Computed values

| Formula | Space group | Case | Theory | Remark | Segregation energy per Ca atom from the bulk to the relaxed fracture surface (negative for an embrittler) [eV] | Relative change in relaxed cleavage energy compared with the pristine crystal [%] |
|---|---|---|---|---|---|---|
| cubic molybdenum | Im-3m | cleavage fracture on a (100) plane decorated with Ca_Mo substitutional defects, 2.52 Ca atoms/nm² (1 per 4 primitive surface cells), charge-neutral supercell, cleaved between atomic layers 1.58 Å apart | r2SCAN+rVV10 on r2SCAN geometries | the same calculation in r2SCAN missed its lab check; r2SCAN probably overstates the clean faces' magnetism | -4.70 | -25.3 |